DFT results

We ran PBEsol on HSE06 geometries on the (Y$_{\mathrm{Zr}}$ + H$_{\mathrm{i}}$) complex in zircon-type ZrSiO$_{4}$ (charge -1, spin 1/2, about C1 symmetry, nucleus: Y with 8 O at 2.22 to 2.50 Å, part of the defect, 3.74 Å from the atom with the most spin) (remark: this charge is never the stable one) and found that its net spin on the atom (in its Voronoi cell) is 0.001 electrons.
When N on As's site next to Si on Ga's site in zinc-blende GaAs (F-43m) (charge 0, spin 1/2, about Cs symmetry, nucleus: Si with 1 N at 1.83 Å and 3 As at 2.45 to 2.46 Å, part of the defect and with the most spin) is calculated with DD-PBE0 on HSE06 geometries (remark: this charge is never the stable one; probably depends on the cell's size), the net spin on the atom (in its Voronoi cell) is 0.086 electrons.
We ran PBEsol on HSE06 geometries on the (C$_{\mathrm{O}}$ + S$_{\mathrm{O}}$) complex in baddeleyite-type HfO$_{2}$ (charge +1, spin 1/2, on the O site with 3 Hf at a mean 2.08 Å and the O site with 3 Hf at a mean 2.08 Å, about C1 symmetry, nucleus: Hf with 6 O at 2.04 to 2.23 Å and 1 C at 2.37 Å, 2.37 Å from the atom with the most spin) and found that its net spin on the atom (in its Voronoi cell) is 0.041 electrons.
We ran DD-PBE0 on HSE06 geometries on the point defect Mo$_{\mathrm{Al}}$ in corundum (Al$_{2}$O$_{3}$) (charge +2, spin 1/2, about C1 symmetry, nucleus: Mo with 6 O at 1.81 to 2.02 Å, part of the defect and with the most spin) and found that its net spin on the atom (in its Voronoi cell) is 0.792 electrons.